Calculated properties

formula & symmetry & case & method & remark & result \\
\hline
Ca$_{x}$Sr$_{1-x}$SiO$_{3}$ (x = 0.75) & #2 & configurationally random alloy & HSE06 & - & calculated band gap with spin-orbit coupling 6.46 eV; calculated gap bowing 0.18 eV \\
Tm$_{6}$ReO$_{12}$ (thulium rhenium oxide) & #148 & (14$\bar{5}$0) surface plane, terminated by Tm$_{2}$O$_{2}$ (out of Tm$_{6}$ReO$_{8}$) over 2 O, Tm$_{4}$ReO$_{6}$ (out of Tm$_{6}$ReO$_{8}$) and 2 O & r2SCAN & 4f moments left out & moment within spheres of topmost atoms (Re) 0.28 μB \\
Nb$_{4}$GaC$_{3}$ (niobium gallium carbide) & #194 & (0001) surface plane, terminated by Ga over Nb & r2SCAN & - & work function 4.34 eV \\
C9H21P & P-1 & N on C's site, site 2i at 0.22 0.33 0.44 & HSE06 & - & transition level above valence band (+1/0) 2.47 eV; transition level below conduction band (+1/0) 3.14 eV; transition level above valence band (0/-1) 3.05 eV; transition level below conduction band (0/-1) 2.56 eV \\
2H-barium nickel trioxide & - & lanthanum at the barium position & r²SCAN with HSE06 band edges & further charges may be stable & unpaired electrons (charge +1) 0.00; unpaired electrons (charge 0) 1 \\
novgorodovaite (Ca$_{2}$(C$_{2}$O$_{4}$)Cl$_{2}$·2H$_{2}$O) & - & oxygen vacancy defect, 4h site at (0, 0.19, 0.5) & r²SCAN with HSE06 band edges & - & transition level above valence band (+2/0) 1.40 eV; transition level below conduction band (+2/0) 3.86 eV \\
zinc-blende aluminium arsenide & - & hydrogen interstitial migration, singly negative & HSE06 & - & migration barrier (in all three dimensions) 1.30 eV \\
monoclinic sodium metathioantimonite & #15 & antimony antisite on the sodium site, growth conditions most conducive to defect formation & r²SCAN with HSE06 band edges & further charges may be stable & formation energy with Fermi level in mid gap 0.95 eV \\